{"compound": "PbSc2RuO6", "space_group": "R3", "method": "MACE-MPA-0 (machine-learned potential)", "remark": "without LO-TO splitting", "top optical phonon [cm⁻¹]": 549}
{"compound": "Hf2AlSi2", "space_group": "Immm", "method": "DFT-r2SCAN", "remark": "without LO-TO splitting", "top optical phonon [cm⁻¹]": 457}
{"compound": "ScW2Si2", "space_group": "P4/mbm", "method": "PET-MAD-S 1.6 (machine-learned potential)", "remark": "without LO-TO splitting", "top optical phonon [cm⁻¹]": 507}
{"compound": "Ge2As2S5", "space_group": "P-3m1", "method": "rVV10", "remark": "without LO-TO splitting", "top optical phonon [cm⁻¹]": 290}
{"compound": "GeBi4Te7", "space_group": "P-3m1", "system": "-0.8% uniaxial strain along [11-20]", "method": "GFN1-xTB (tight binding)", "remark": "without LO-TO splitting", "top optical phonon [cm⁻¹]": 195}
{"compound": "Ti6Al2P", "space_group": "P-62m", "method": "DFT-PBEsol", "remark": "without LO-TO splitting", "top optical phonon [cm⁻¹]": 427}
{"compound": "HfZrCSe", "space_group": "P-6m2", "method": "PET-OMAD-S (machine-learned potential)", "remark": "without LO-TO splitting", "top optical phonon [cm⁻¹]": 568}
{"compound": "HfMoGe", "space_group": "Pnma", "system": "+0.5% uniaxial strain along [010]", "method": "DFT-PBEsol", "remark": "without LO-TO splitting", "top optical phonon [cm⁻¹]": 311}